1. single Ta-for-Mo substitution in the uppermost atomic plane of Mo(100): rev-vdW-DF2 signed vertical distance of Ta above the clean slab's top atoms 0.10 Å, off-site displacement of Ta 0.11 Å, d_min(Ta–Mo) 2.60 Å, Bader charge on Ta 0.33 e, largest atomic displacement in the host lattice 0.03 Å
2. Rh(110) slab with a single Ta-for-Rh substitution at 1.2 Å depth: rev-vdW-DF2 signed vertical distance of Ta above the clean slab's top atoms -1.12 Å, off-site displacement of Ta 0.09 Å, d_min(Ta–Rh) 2.61 Å, Bader charge on Ta 1.44 e, largest atomic displacement in the host lattice 0.06 Å
3. Ta in place of one Si atom 5.1 Å below the Si-terminated PtSi(011) surface, axes b < a < c: rev-vdW-DF2 signed vertical distance of Ta above the clean slab's top atoms -5.03 Å, off-site displacement of Ta 0.38 Å, d_min(Ta–Pt) 2.54 Å, d_min(Ta–Si) 2.85 Å, Bader charge on Ta 1.53 e, largest atomic displacement in the host lattice 0.59 Å